Calculated properties

We ran r2SCAN+rVV10 on a surface Hf atom (bonded to 6 O; 0.9 Å below the adsorbate-free surface's top heavy atom) beside intact adsorbed BCl3 on bare monoclinic HfO2(001) (coverage 0.95 per nm²) (remark: the surface is metastable, as it has a lower form; at best metastable, as a reacted form is lower; a bond of the surface opens) and found that its minimum Hf–O bond length is 2.01 angstrom and its Hf-O bond length (max) is 2.25 angstrom.